{"formula": "NpO2F2", "sg": "R-3m", "case": "sheet, 2 layers", "xc": "rVV10+SOC", "largest on-site spin moment [μB]": 0.891, "max. abs. orbital moment on a single atom [μB]": 1.869}
{"formula": "scheelite-type UGeO₄", "xc": "DFT-PBEsol", "largest on-site spin moment [μB]": 1.638}